Computed values

Task: estimate the spin-polarized r2SCAN+rVV10 on geometries relaxed without spin result for a shorted capacitor of polar (Pca21) Hf0.5Zr0.5O2 (001) on Ti-ended TiN(111) and under Nb-ended NbN(111) (8 cation planes thick, ordered alloy, rock-salt TiN and rock-salt NbN strained to fit the film, abrupt single-domain model, polarization counted from cubic fluorite) (remark: not checked against measurements; an electrode reconstructed).
Answer: [E(P↑) − E(P↓)]/A -0.40 J/m^2

Task: estimate the PBEsol with a finer k-mesh on r2SCAN+rVV10 geometries result for a shorted capacitor of polar (Pca21) HfO2 (001) between Mo(110) electrodes (8 cation planes thick, bcc Mo strained to fit the film, abrupt single-domain model, polarization counted from cubic fluorite, with 1/2 O removed for each outermost cation at its top interface) (remark: not checked against measurements).
Answer: [E(P↑) − E(P↓)]/A 0.22 J/m^2

Q: What does r2SCAN+rVV10 give for a zero-bias junction of w-Al$_{0.67}$Sc$_{0.33}$N(0001) with Ti-terminated TiN(111) on both sides (8 cation planes thick, ordered alloy with zigzag chains of the rarer cation, rock-salt TiN strained to fit the film, single domain, with 1/3 F added for each outermost cation at its top interface) (remark: not checked against measurements; the electrode is strained by up to 5.6%; an interface reacted)?
A: The [E(P↑) − E(P↓)]/A is -0.48 J/m^2 and the bias V$_{TE}$ on the top electrode for degenerate ±P states (linear approximation) is 0.21 V.

Task: estimate the PBEsol with a finer k-mesh on r2SCAN+rVV10 geometries result for a polar o-phase (Pca21) Hf$_{0.5}$Zr$_{0.5}$O$_{2}$ (111) layer between two grounded Rh (111) contacts (6 cation planes thick, ordered alloy, fcc Rh strained to fit the film, abrupt single-domain model, polarization counted from cubic fluorite, with 1/2 O removed and 1/2 N added for each outermost cation at its top interface) (remark: not checked against measurements).
Answer: [E(P↑) − E(P↓)]/A -0.04 J/m^2

Q: What does LDA on r2SCAN+rVV10 geometries give for a polar o-phase (Pca21) Hf$_{0.5}$Zr$_{0.5}$O$_{2}$ (111) layer between two grounded Pt (111) contacts (6 cation planes thick, ordered alloy, fcc Pt strained to fit the film, abrupt single-domain model, polarization counted from cubic fluorite, with Si in place of all the outermost cations at its top interface) (remark: not checked against measurements; an electrode reconstructed; an energy is sensitive to the k-mesh)?
A: The [E(P↑) − E(P↓)]/A is 0.64 J/m^2.

Task: estimate the PBEsol with a finer k-mesh on r2SCAN+rVV10 geometries result for a shorted metal-ferroelectric-metal structure of Pca2_1 ZrO$_{2}$(001) with W(110) as top and bottom electrodes (8 cation planes thick, bcc W strained to fit the film, abrupt single-domain model, polarization counted from cubic fluorite, with 1 O removed for each outermost cation at its top interface) (remark: not checked against measurements).
Answer: [E(P↑) − E(P↓)]/A 0.37 J/m^2

Task: estimate the r2SCAN+rVV10 result for a shorted capacitor of wurtzite Al0.67Sc0.33N (0001) on Pt(111) and under Nb-ended NbN(111) (8 cation planes thick, ordered alloy with zigzag chains of the rarer cation, fcc Pt and rock-salt NbN strained to fit the film, abrupt single-domain model) (remark: not checked against measurements; the top electrode is strained by up to 5.0%).
Answer: [E(P↑) − E(P↓)]/A 2.26 J/m^2 and bias V$_{TE}$ on the top electrode for degenerate ±P states (linear approximation) -1.10 V

Q: What does PBEsol with a finer k-mesh on r2SCAN+rVV10 geometries give for a shorted capacitor of polar (Pca21) ZrO2 (111) between Ru(0001) electrodes (6 cation planes thick, hcp Ru strained to fit the film, abrupt single-domain model, polarization counted from cubic fluorite, with 1/2 F added for each outermost cation at its top interface) (remark: not checked against measurements)?
A: The [E(P↑) − E(P↓)]/A is -0.25 J/m^2.

Task: estimate the r2SCAN+rVV10 result for a polar tetragonal (P4mm) PbZr$_{0.5}$Ti$_{0.5}$O$_{3}$(001) slab between the (001) faces of two short-circuited aluminum electrodes (16 cation planes thick, ending in (Zr,Ti)O2 below and PbO above, ordered alloy, fcc Al strained to fit the film, abrupt single-domain model) (remark: not checked against measurements; an electrode reconstructed).
Answer: [E(P↑) − E(P↓)]/A -1.04 J/m^2

Task: estimate the PBEsol with a finer k-mesh on r2SCAN+rVV10 geometries result for a Pca2_1 Hf$_{0.5}$Zr$_{0.5}$O$_{2}$(001) ferroelectric capacitor with Si-terminated CoSi$_{2}$(001) electrodes under short-circuit boundary conditions (8 cation planes thick, ordered alloy, fluorite-type CoSi2 strained to fit the film, abrupt single-domain model, polarization counted from cubic fluorite, with 1/2 O removed for each outermost cation at its top interface) (remark: not checked against measurements; the electrode is strained by up to 5.1%).
Answer: [E(P↑) − E(P↓)]/A 0.16 J/m^2

Q: What does LDA on r2SCAN+rVV10 geometries give for an MFM capacitor at V = 0 (film: Pca21 Hf$_{0.5}$Zr$_{0.5}$O$_{2}$ (001), both electrodes: TaN (111) with Ta termination) (8 cation planes thick, ordered alloy, rock-salt TaN strained to fit the film, abrupt single-domain model, polarization counted from cubic fluorite, with 1/2 O added and 1/2 H added for each outermost cation at its top interface) (remark: not checked against measurements; an electrode reconstructed)?
A: The [E(P↑) − E(P↓)]/A is 0.14 J/m^2.

Task: estimate the PBEsol with a finer k-mesh on r2SCAN+rVV10 geometries result for a wurtzite-phase Al$_{0.67}$Sc$_{0.33}$N(0001) layer between two platinum (111) contacts held at the same potential (8 cation planes thick, ordered alloy with zigzag chains of the rarer cation, fcc Pt strained to fit the film, abrupt single-domain model, with Nb in place of the metal of the electrode's first plane at its top interface) (remark: not checked against measurements; an electrode reconstructed).
Answer: [E(P↑) − E(P↓)]/A 2.65 J/m^2

Task: estimate the r2SCAN+rVV10 result for an MFM capacitor at V = 0 (film: Pca21 Hf$_{0.5}$Zr$_{0.5}$O$_{2}$ (001), both electrodes: TiN (111) with N termination) (8 cation planes thick, ordered alloy, rock-salt TiN strained to fit the film, abrupt single-domain model, polarization counted from cubic fluorite, with 1 O added for each outermost cation at its top interface) (remark: not checked against measurements; an electrode reconstructed).
Answer: [E(P↑) − E(P↓)]/A -0.13 J/m^2 and bias V$_{TE}$ on the top electrode for degenerate ±P states (linear approximation) 0.12 V